ZnIn2GeP4 in I-42m by r2SCAN → ΔH_f -0.30 eV atom⁻¹
Hf3ZrO (hafnium zirconium oxide) in R-3 by r2SCAN → ΔH_f -1.18 eV atom⁻¹
Cs1 O6 Sb1 Te1 in Imma by r2SCAN+rVV10 → net magnetization 0.00 μB per atom
Ti2Ni-type Mg2Pd by r2SCAN → mass density 4.74 g cm⁻³, formation energy with respect to competing phases -5 meV/atom, cohesive energy per atom 3.04 eV atom⁻¹, DOS at E_F 0.36 per eV per atom
Y3VO6 (yttrium vanadium oxide) in R-3, (21-34) surface by r2SCAN+U (remark: with the H2O split) → adsorption energy of H2O at a cation site -1.92 eV, relative energy of adsorption ΔE_ad(H2O) − ΔE_ad(NH3) at a surface metal or metalloid ion -0.64 eV
Th-Ir-Al compound ThIrAl in P-62m by r2SCAN → computed VBM–CBM gap 0.00 eV
SrAl4O7 in C2/c, Na on Sr's site by the study of a defect (r2SCAN, against HSE06's band edges, with one trapped carrier's self-interaction removed) → mid-gap defect formation energy in the most favourable chemical-potential limit 0.39 eV
Ca2Ni3O8 (calcium nickel oxide) in C2/m by r2SCAN+rVV10 → mass density 4.49 g cm⁻³, formation energy with respect to competing phases -12 meV/atom, cohesive energy per atom 4.97 eV atom⁻¹